diamond cubic Si, substitutional Cd atom (Cd_{Si}), charge -1, spin 1/2, about Cs symmetry, nucleus: Si with 4 Si at 2.36 Å, 5.84 Å from the atom with the most spin, mean of 2 alike | DFT-HSE06 (remark: sensitive to the k-mesh; the isotropic part lacks core polarization) | isotropic ²⁹Si hyperfine coupling a -7.82 MHz | axial ²⁹Si hyperfine coupling b (A∥ = a + 2b) -1.92 MHz
Sn_4 cluster on the clean TiN(100) surface, energetically best arrangement flat on the substrate | r2SCAN+rVV10 | shortest Sn-Sn distance within the cluster 3.06 Å | shortest distance to a surface N atom 2.31 Å | net Bader charge on the cluster 0.13 e | net Hirshfeld spin moment on the cluster 0.0 μB | adhesion energy against the free cluster frozen in this shape (positive if bound) 5.54 eV
monoclinic InGaZnO₄ in P2/m, In vacancy (V_{In}), with an ordered cation distribution, In sublattice site surrounded by 6 O at 2.19 Å on average, net spin moment 1 μB when the charge is 0 and 2 μB when it is -1, in a metastable geometry when it is 0 | DFT-HSE06 (remark: may be a broken-symmetry spin state; one charge is never the lowest (negative U); such values missed their lab check) | effective phonon energy (charge 0, along the 0/-1 configuration coordinate) 26 meV | relaxation energy (charge -1, from the geometry of charge 0) 1.24 eV | Huang Rhys factor (charge -1, from the geometry of charge 0) 36 | effective phonon energy (charge -1, along the 0/-1 configuration coordinate) 30 meV | emission width at 0 K (electron capture at charge 0) 0.43 eV
the reaction SiF3CH3* → SiF2CH3* + F* on Ru(0001) | harmonic transition-state theory on r2SCAN+rVV10//rev-vdW-DF2 (remark: the same calculation in rev-vdW-DF2 missed its lab check on barriers; DFT didn't follow the whole path) | log10 of the forward rate constant in s⁻¹ (200 °C) 8.3 | log10 of the forward rate constant in s⁻¹ (300 °C) 8.8 | log10 of the forward rate constant in s⁻¹ (400 °C) 9.2 | log10 of the backward rate constant in s⁻¹ (300 °C, per site at unit coverages) 10.0 | log10 of the reaction probability per collision from the gas (300 °C) -2.9